Simulation summary

At the HSE06@PBE level, CaZrO3 (P3m1) (+2% biaxial strain in the (0001) plane, other dimensions held) shows a calculated lowest direct bandgap of 5.567 eV.
According to HSE06@PBE, ordered Cd$_{0.5}$Hg$_{0.5}$S (P3m1) has a calculated lowest direct bandgap of 1.030 eV.